DFT results

formula; space group; system; functional; remark; ω_max(Γ) [1/cm]
ordered ZrSe1.5Te0.5; P3m1, no. 156; cell parameters taken from Pt2Se3Te; r2SCAN+D3(BJ); without LO-TO splitting; 263
Pt2Nb; P6/mmm, no. 191; at 12 gigapascals; PET-OMAD-S (machine-learned potential); without LO-TO splitting; 215
GaBaH5; F-43m, no. 216; -; HSE06; without LO-TO splitting; 1841
Li2Ga2S3Se; C2; -; PBEsol; without LO-TO splitting; 379
ordered Cd0.75Zn0.25S; Amm2, no. 38; -; PBEsol; without LO-TO splitting; 308
Cd3Hg2Se5; R3m; +1% biaxial strain in the (10-10) plane, other dimensions held; PBEsol; without LO-TO splitting; 183
NbNaSe2; P6_3/mmc, no. 194; -; PET-OMAD-S (machine-learned potential); without LO-TO splitting; 304
SnCdTeO6; P312, no. 149; -; r²SCAN; without LO-TO splitting; 684
Cu4MgS3Te2; R3m, no. 160; -; PBEsol; without LO-TO splitting; 341
Hf2N2S; P6_3/mmc, no. 194; -; PBEsol; without LO-TO splitting; 634
Ir2ZrCa; P4/mmm, no. 123; -4.5% biaxial strain parallel to (001); MACE-MPA-0 (machine-learned potential); without LO-TO splitting; 236
AgAuZnLa; R3m, no. 160; -; SevenNet-l3i5 (machine-learned potential); without LO-TO splitting; 144
AlLi2; Cmmm, no. 65; -; r²SCAN; without LO-TO splitting; 388
Ag3Pt; Pm-3m, no. 221; at 8 gigapascals; SevenNet-l3i5 (machine-learned potential); without LO-TO splitting; 186
BiRuV; F-43m, no. 216; -; PBEsol; without LO-TO splitting; 212
Rh2SrB2N; I4/mmm, no. 139; at 5 gigapascals; SevenNet-l3i5 (machine-learned potential); without LO-TO splitting; 1122